Simulation summary

crystal	case	theory	remark	average initial-state O 1s core-level binding energy shift relative to the same atoms in the defect-free structure [eV]
In-Ga-O in the amorphous phase (In:Ga at. ratio 1:1)	12 non-hydroxyl O atoms (those within 4 Å of the defect) at interstitial H (charge +1; as a hydroxyl; nearest metals In at 2.6 Å, Ga at 2.8 Å, In at 2.8 Å, Ga at 3.0 Å and Ga at 3.0 Å)	r²SCAN	not checked against measurements; a learned potential made the glass; without the cell's charged background, about 0.2 eV higher per unit of positive charge	0.21
In-Ga-Zn oxide (amorphous, 1:1:4 metal atomic ratio)	9 non-hydroxyl O atoms (those within 4 Å of the defect) at interstitial H (charge -1; as a hydroxyl; nearest metals Zn at 2.5 Å, Zn at 2.6 Å, In at 2.7 Å, In at 2.8 Å and Zn at 2.9 Å)	r²SCAN	not checked against measurements; a learned potential made the glass; it may ionize in a larger cell; metals trap two of the electrons, and in HSE06 such forms are almost never as stable as charge +1; without the cell's charged background, about 0.2 eV higher per unit of positive charge	-0.06